Calculated properties

formula; symmetry; theory; remark; formation energy from the elements [eV per atom]
Ag2Ga2SeSTe2; C2; PBEsol; -; -0.32
MgCu2In2S5; Cm, No. 8; HSE06; -; -0.81
tristrontium tungstate (Sr3WO6); C2/m, No. 12; vdW-DF; -; -3.15
Fe2MnCo5Al4; I4/mmm; r2SCAN; -; -0.37
BaSr2S3; Immm, No. 71; PBEsol; -; -2.18
Cs2PbZn2Te4; C2/m, No. 12; r2SCAN; -; -0.84
Pt4Si3Ge; R3m; r2SCAN; -; -0.48
Nb2PtAu; I4/mmm, No. 139; HSE06; -; -0.40
PbLaAuSeTe2; Cmcm, No. 63; LAK; doubtful: it includes the strain energy of another functional's geometry; -0.93
Mo2SiP; P4mm, No. 99; r2SCAN-L; -; -0.33
Mg2CdZnTe4; P-4m2; TM; -; -0.57
BaCaBO3F; P-6, No. 174; RPA@r2SCAN; -; -3.31
Zr2AlSi2; Immm, No. 71; MS-PBEl; -; -0.74
Hf6ZrTiRh4; I4mm, No. 107; LAK; doubtful: it includes the strain energy of another functional's geometry; -0.60
Hf8CN; Fm-3m; r2SCAN; -; -0.54
Ba3Zn2Sb4; C2/m, No. 12; r2SCAN+D4+SOC; -; -0.92
Sn2CSi5; P-42m, No. 111; HSE06; -; 0.42
Hf3ZrCN3; Pm-3m, No. 221; PET-OMAD-S (machine-learned potential); -; -1.76
MnCo2Pd; P4mm, No. 99; r2SCAN; doubtful: it relaxed to a cell whose proportions differ from the given one's by over 8%; -0.13
MgZnTh2N4; Pmm2, No. 25; r2SCAN; -; -1.23
Cs2Li3H5; C2/m, No. 12; r2SCAN; -; -0.33
NaPtPS4; I4/mcm; r2SCAN+D3(BJ)-ATM; -; -0.72
RuGe2; I4/mcm, No. 140; LDA; doubtful: it includes the strain energy of another functional's geometry; -0.18
WRh2Al3; P4/mmm, No. 123; r2SCAN; -; -0.70